We ran DFT-PBEsol on the (1 1 0) cubic KBaHgSb surface (F-43m) (5.8-Å-thick slab) and found that its CBM depth below vacuum is 2.1 eV.
When the (0 1 0) orthorhombic CsNa2F3 surface (Immm) (9.1-Å-thick slab) is calculated with r2SCAN+SOC, the CBM depth below vacuum is 0.6 eV.
When a free-standing 2D crystal of monoclinic SnZnS2 (Cm) (thickness of 3 layers) is calculated with r2SCAN+D3(BJ)-ATM+SOC (remark: doubtful), the CBM depth below vacuum is 4.2 eV.
We ran r2SCAN-L on the (11-20) rhombohedral Na4AgI5 surface (R-3m) (6.7-Å-thick slab) and found that its CBM depth below vacuum is 2.3 eV.
When the (0 1 0) monoclinic Ge2Si2C surface (Cm) (7.2-Å-thick slab) is calculated with vdW-DF3-opt1, the CBM depth below vacuum is 4.8 eV.
When the (11-20) rhombohedral BaLaNO surface (R3m) (5.7-Å-thick slab) is calculated with TM, the CBM depth below vacuum is 1.5 eV.
We ran HSEsol on the (1 0 0) orthorhombic BaZnOS surface (Pca21) (12.5-Å-thick slab) and found that its CBM depth below vacuum is 1.8 eV.
When the (11-20) trigonal ordered LiBa0.5Sr0.5Sb surface (P-3m1) (4.8-Å-thick slab) is calculated with DFT (LDA), the CBM depth below vacuum is 2.6 eV.